First-principles data

## NbAu2 (P6/mmm)
DFT-PBEsol results
density of states within about 0.2 eV of the Fermi level: 0.330 states/eV per atom
mean Fermi velocity: 5.867 10⁵ m/s
shear modulus (Hill average): 73.96 GPa
Young's modulus (Hill average): 198.2 GPa
elastic constant C11: 338.6 GPa
elastic constant C12: 180.6 GPa